DFT results

rev-vdW-DF2 predicts that the reaction Me-amd* → CH3CNCH3* + CH3N* on Co/Si-terminated CoSi2(110) (Me-amd: N,N'-dimethylacetamidinate) has a d(C–N) at the transition state for the bond being cleaved of 1.80 Å, a magnitude of the imaginary vibrational wavenumber at the saddle point, slab kept rigid of 307 cm⁻¹, a q_Bader(ads) at the TS of -1.85 e and a ZPE correction to Ea,fwd of -0.10 eV.
rev-vdW-DF2 gives cleavage of nitrogen from surface-bound CHCHN, with C₂H₂ and N both staying adsorbed, on NiAl(100) terminated by aluminum (remark: a much lower path may exist) a d(C–N) at the transition state for the bond being cleaved of 1.81 Å, a magnitude of the imaginary vibrational wavenumber at the saddle point, slab kept rigid of 241 cm⁻¹, a q_Bader(ads) at the TS of -3.52 e and a ZPE correction to Ea,fwd of -0.09 eV.
rev-vdW-DF2 predicts that the dissociation step CH₂C(CH₂)NCHC(a) → CH₂C(CH₂)N(a) + CHC(a) on the Si-terminated NiSi₂(111) slab with extra Si preadsorbed at an areal density of 15.6 nm⁻² (periodic surface cell of 1.15 square nanometres) (remark: the barrier may be too high, as the path starts above the reactants' lowest state; the surface itself rearranges) has a d(C–N) at the transition state for the bond being cleaved of 1.87 Å, a magnitude of the imaginary vibrational wavenumber at the saddle point, slab kept rigid of 385 cm⁻¹, a q_Bader(ads) at the TS of -2.64 e and a ZPE correction to Ea,fwd of -0.11 eV.
rev-vdW-DF2 predicts that the CH₂C(CH)N* → CH₂CCH* + N* step on the (101) face of Al/Cu-terminated θ-CuAl₂ (remark: the surface itself rearranges) has a d(C–N) at the transition state for the bond being cleaved of 2.05 Å, a magnitude of the imaginary vibrational wavenumber at the saddle point, slab kept rigid of 399 cm⁻¹, a q_Bader(ads) at the TS of -3.25 e and a ZPE correction to Ea,fwd of -0.11 eV.
rev-vdW-DF2 predicts that the elementary step CH₃NCH* + * → CH₃N* + CH* on Al-terminated Ni₂Al₃(10-11) has a d(C–N) at the transition state for the bond being cleaved of 2.21 Å, a magnitude of the imaginary vibrational wavenumber at the saddle point, slab kept rigid of 283 cm⁻¹, a q_Bader(ads) at the TS of -2.91 e and a ZPE correction to Ea,fwd of -0.10 eV.